[SCAN+rVV10] VTe4 [Cccm], neutral vacant Te site, 30-atom supercell (remark: doubtful: the moment doesn't fit the electron count, so bands are partly filled on this k-mesh): net spin moment of the cell = 6.89 μB, largest spin moment on one atom = 1.678 μB
[r2SCAN] GaPdLa [P-6m2], Pt replacing Pd, x_Pt = 16.7%: lattice constant a = 4.469 Å, lattice constant c = 3.987 Å, mean distance from the doped site to its 3 nearest neighbours = 2.581 Å, change in volume per atom = -0.108 %
[HSE06] SnGe5Te6 [Pm], neutral vacant Te site (site 3 of 4), relative to the pure elements, supercell of 24 atoms (remark: doubtful: it includes the strain energy of another functional's geometry): formation energy = 1.98 eV
[r2SCAN] Cu3Ba2O5 [Immm]: formation energy = -1.58 eV per atom
[HSEsol+SOC] InAlPSb [R3m], (11-20) surface, 4.2 Å film (remark: doubtful: it includes the strain energy of another functional's geometry): surface energy = 0.40 J/m²
[PET-MAD-S 1.6 (machine-learned potential)] TaZr7C4 [P3m1]: volume = 17.1 Å³ per atom
[PBEsol+D3(BJ)] Ga2Au6Ag2Sb [Cm]: density of states within about 0.4 eV of the Fermi level = 0.301 states/eV per atom
[r2SCAN] Ge3SiC [C2/m], P substituting for C, 1 in 6: lattice constant a = 12.07 Å, lattice constant b = 3.778 Å, lattice constant c = 9.103 Å, mean distance from the doped site to its nearest neighbour = 1.839 Å, change in volume per atom = 2.955 %
[HSE06] CaBi2O4 [C2/m], (001) surface, 6.1 Å film: mean distance to the nearest neighbour = 2.145 Å, distance between the film's outermost nuclei = 3.929 Å, shortest distance between two atoms = 2.088 Å
[r2SCAN+rVV10] Ru2Co3Ni [Pm], neutral Ru vacancy (site 2 of 4), 36-atom cell, from the pure elements (remark: doubtful: it includes the strain energy of another functional's geometry): formation energy = 1.86 eV
[r2SCAN+SOC] SnIrY [Pnma], Pt replacing Ir, 1/8 substitution: density of states within about 0.4 eV of the Fermi level = 0.529 states/eV per atom
[MACE-MPA-0 (machine-learned potential)] BiInRb2I6 [R3], Br replacing I (site 2 of 2), 1/24 substitution: substitution energy = -0.45 eV
[HSE06] Ba2GeBi2(010) surface [C2/m], d_slab = 6.9 Å: electron affinity = 2.74 eV
[LDA] Zn4Cu2Mg [I4/mmm], Ga replacing Mg, 1/4 substitution: density of states within about 0.4 eV of the Fermi level = 0.311 states/eV per atom
[HISS] Hf3Al2 [P42/mnm], (100) surface, 7.5 Å film (remark: doubtful: it includes the strain energy of another functional's geometry): surface energy = 2.22 J/m²
[r2SCAN] Zn12CuAg3 [P4/mmm], Cd replacing Zn (site 2 of 5), x_Cd = 8.33%: density of states within about 0.4 eV of the Fermi level = 0.254 states/eV per atom
[PBEsol] half-Heusler BiPdYb(110) surface, d_slab = 11.7 Å: work function = 3.83 eV
[BEEF-vdW] GaAlB2P4 [Cm]: hole mass (harmonic mean over directions) = 0.302 m_e
[PBEsol] TiWSiGe3 [C2]: volume = 14.8 Å³ per atom
[HSE06+D3] AlGaSeS [P-3m1]: volume = 23.4 Å³ per atom
[PBEsol] SnSi3 [C2/m], neutral Sn antisite on the Si site (site 2 of 3), 32-atom supercell: density of states within about 0.4 eV of the Fermi level = 0.197 states/eV per atom
[LDA] HgN2 [C2/m]: hole mass (harmonic mean over directions) = 0.473 m_e
[PBEsol+SOC] NaTbS2 [R-3m], (11-20) surface, 4.0 Å film: surface energy = 0.74 J/m²
[r2SCAN+D3(BJ)] NbYO4(010) surface [P2/c], d_slab = 5.4 Å: ionization potential = 7.33 eV